compound	symmetry	theory	per-atom electron population of the occupied Cu(3d) states	occupied Cu 3d band centre relative to EF [eV]	per-atom electron population of the occupied Ag(4d) states	occupied Ag 4d band centre relative to EF [eV]	per-atom electron population of the occupied Au(5d) states	occupied Au 5d band centre relative to EF [eV]
orthorhombic Ag5Au2Cu	Pbam, #55	DFT-r2SCAN	9.8	-2.46	9.9	-4.78	9.8	-4.48